First-principles data

Crystal  Space group  System  Functional  Calculated band gap [eV]
GaAlSeS  P3m1  (0001)-plane biaxial strain: +2.4%  HSE06@PBE  1.8